Calculated properties

formula, symmetry, theory, result
CoInMoRh₅, Pmmm, PBEsol, average DOS within approximately ±0.2 eV of the Fermi level 0.847 states/eV per atom; spin polarization around the Fermi energy -13.65 %; Voigt–Reuss–Hill shear modulus 129.9 GPa; E_VRH 331.6 GPa; largest atomic spin magnetic moment 0.569 μ_B; Poisson's ratio (Hill) 0.276
AuCaGe₂Li, I4̄m2, PET-OMat-S (machine-learned potential), heat of formation -0.55 eV atom⁻¹